Formula  Case  Method  Remark  Result
dried amorphous SiO2, with strained, exposed Si and 1.4 free OH per nm²  surface O atom (bonded to O and Si; 0.7 Å below the adsorbate-free surface's top heavy atom; one of 2 alike) beside reacted F2 (split into 2 × F (on Si)), coverage 0.69 per nm²  r2SCAN ΔSCF on r2SCAN+rVV10 geometries  its lab check passed, but had no case like this; one small patch, and a learned potential made the glass; the surface is metastable, as it has a lower form; other products may be lower; less sure, as electrons probably drifted into a level that the hole pulls down  O 1s binding energy (referenced to the vacuum level of the adsorbate-free surface, calibrated to one measured line) 539.39 eV; oxygen 1s core-electron binding energy shift (ΔCEBE) from the same level in the substrate 1.23 eV; core-hole screening contribution to the O 1s BE shift relative to the substrate signal -0.32 eV
free pair of neutral chromium and antimony atoms  lowest electronic state found, classical scattering, repulsive part of the potential, Cr projectile on a stationary Sb target, lab-frame energy  scalar-relativistic r2SCAN  not checked against measurements  nuclear stopping cross-section εn at an incident energy of 143 eV 276 eV Å²; nuclear stopping cross-section εn at an incident energy of 428 eV 507 eV Å²; nuclear stopping cross-section εn at an incident energy of 1427 eV 875 eV Å²; nuclear stopping cross-section εn at an incident energy of 4281 eV 1380 eV Å²
gas-phase dissociation AsH2(OtBu)⁻ → AsH(OtBu) + H⁻  -  ωB97M-V//ωB97X-D3(BJ)  not checked against measurements; the ion is at best metastable  dissociation energy D_0 1.84 eV
gaseous WMe5⁻  triplet, anion of: pentamethyltungsten  ωB97M-V//ωB97X-D3(BJ)  the singlet is spin-contaminated, so the true gap is probably about twice this  singlet energy relative to the triplet (without ZPE) 0.37 eV